{"compound": "disordered RuO2 layer on Ru(0001), with 3.8 OH per nm² (a model of ruthenium's native oxide) versus amorphous SiO2 with 4.1 OH per nm²", "system": "initial uptake of MoCl5 after the inhibitor (dimethylamino)trimethylsilane (100 Pa; a full layer wherever it stays), precursor at 10 Pa", "method": "transition-state theory on rev-vdW-DF2//r2SCAN+rVV10 (no better than guessing on published processes)", "remark": "this method missed its lab check on sticking probabilities; first steps on ideal surfaces, not a film's selectivity; one patch of a glass that a learned potential made; the limits are for a further step that takes 1 s or no time; the slab has a lower form; this approach missed its lab check on selectivity; uptake on oxidised Ru may be too low", "lower limit of log10 of the uptake rate on oxidised Ru over that on SiO2 (250 °C)": -0.9, "upper limit of log10 of the uptake rate on oxidised Ru over that on SiO2 (250 °C)": 5.2}